When adsorbed atomic O on the (111) surface of cubic cobalt in Fm-3m (vicinal (332) face without reconstruction, 11.3 Å terraces separated by close-packed B ledges (triangular microfacets), one O per 7.3 Å of ledge, occupying an hcp hollow at the centre of the terrace and bonding to 3 terrace Co) is calculated with GGA-PBEsol, the μ(O) is 0.1 μB.